{"formula": "Cs3SbS3", "sg": "No. 198", "xc": "r2SCAN+rVV10", "average volume per atom [Å3/atom]": 38.1}
{"formula": "Ni11P4", "sg": "No. 1", "xc": "DFT-r2SCAN", "average volume per atom [Å3/atom]": 11.3}
{"formula": "ZrCoCl7", "sg": "No. 12", "xc": "r2SCAN+rVV10", "average volume per atom [Å3/atom]": 24.4}
{"formula": "AlGa2Ca", "sg": "No. 141", "xc": "r2SCAN+rVV10", "average volume per atom [Å3/atom]": 20.4}